ErNaS₂ (R3̄m, #166) was studied in HSE (remark: 4f levels left out), where its theoretical direct gap Eg^dir equals 4.10 eV.
silicon(IV) sulfide (F222, #22) was studied in r2SCANh, where its theoretical direct gap Eg^dir equals 3.36 eV and its calculated density equals 1.95 g/cm³. Measurements on SiS2 (orthorhombic, Ibam) find a density of 2.02 g/cm³.
Ra3MoO6 (R-3) was studied in r²SCAN, where its theoretical direct gap Eg^dir equals 2.67 eV.
PH₃F₅B (R3, #146) was studied in HSE06+D3, where its theoretical direct gap Eg^dir equals 8.80 eV and its calculated density equals 2.05 g/cm³.
In₂Ba₃S₅Cl₂ (Amm2, #38) was studied in HSE, where its theoretical direct gap Eg^dir equals 2.76 eV.
InCuCs₂Br₆ (I4/mmm, #139) was studied in HSEsol, where its theoretical direct gap Eg^dir equals 1.71 eV, its calculated density equals 4.88 g/cm³ and its energy relative to the most stable decomposition products equals 40 meV per atom.
Li₄NF (I4₁/a, #88) was studied in HSE, where its theoretical direct gap Eg^dir equals 3.65 eV, its calculated density equals 1.77 g/cm³ and its energy relative to the most stable decomposition products equals 21 meV per atom.
TaBa₂TlO₆ (I4/m, #87) was studied in r2SCANh, where its theoretical direct gap Eg^dir equals 3.88 eV, its calculated density equals 8.47 g/cm³ and its energy relative to the most stable decomposition products equals -44 meV per atom.
Within HSE, potassium hexahydridoplatinate(IV) (Fm3̄m, #225) is found to have a theoretical direct gap Eg^dir of 5.17 eV.
Within HSE, Cs4Sn5 (I4mm) is found to have a theoretical direct gap Eg^dir of 0.43 eV.
Within HSEsol, AlTlSe₂ (I4/mcm, #140) is found to have a theoretical direct gap Eg^dir of 0.88 eV and a calculated density of 6.38 g/cm³.
Within HSE, PbRbSb (Pnma, #62) is found to have a theoretical direct gap Eg^dir of 0.68 eV.
FeCH₃PO₃·H₂O (Pc, #7) was studied in HSE, where its theoretical direct gap Eg^dir equals 4.08 eV.
Cs2Co3Se4 (Ibam) was studied in r²SCAN, where its theoretical direct gap Eg^dir equals 1.08 eV.
Within HSEsol, CdZn4Te5 (I-4) is found to have a theoretical direct gap Eg^dir of 2.05 eV, a calculated density of 5.78 g/cm³ and an energy relative to the most stable decomposition products of 4 meV per atom.
Pb2InIBr4 (I4/mcm) was studied in HSE, where its theoretical direct gap Eg^dir equals 2.50 eV.